Calculated properties

Crystal & System & Functional & Remark & Change in E$_{ads}$ with respect to the pristine surface (positive = less strongly bound) [eV] \\
\hline
MoCp(CO)2(NO) adsorbed on Mo(321) precovered with 1.8 (Cp) per nm² & periodic surface cell of 1.67 square nanometres & optB88-vdW//rev-vdW-DF2 & the same calculation in rev-vdW-DF2 missed its lab check on clean surfaces; an adsorbed state may be short-lived; it may split as it lands & 0.67 \\